When the reaction FeI(CO)2(g) + e⁻ → Fe(CO)2⁻(g) + I(g) is calculated with ωB97M-V//ωB97X-D3(BJ) (remark: not checked against measurements; a ground state's spin is unsure; spin-contaminated), the 0 K thermochemical limit for the reaction is 2.16 eV.
When P⁺ production in the gas phase through e⁻ + PI → P⁺ + I + 2e⁻ is calculated with PBE0-D3(BJ)//ωB97X-D3(BJ) (remark: not checked against measurements), the 0 K thermochemical limit for the reaction is 12.85 eV.
When the gas-phase dissociative ionization e⁻ + Al(NEt2)3 → Al(NEt2)2 + NEt2⁺ (rearranged) + 2 e⁻ is calculated with B2GP-PLYP-D3(BJ)//ωB97X-D3(BJ) (remark: not checked against measurements), the 0 K thermochemical limit for the reaction is 9.04 eV.
When the gas-phase ion-pair dissociation e⁻ + PH(OH) → P(OH)⁺ + H⁻ + e⁻ is calculated with PBE0-D3(BJ)//ωB97X-D3(BJ) (remark: not checked against measurements), the 0 K thermochemical limit for the reaction is 10.98 eV.